Calculations on cubic AlH6KLiNa (F-43m) with r²SCAN (remark: doubtful: the cell and its end members may not have kept one structure) yield a K2LiAlH6–Na2LiAlH6 mixing energy (Fm-3m endmembers as reference) of 8.364 meV per atom.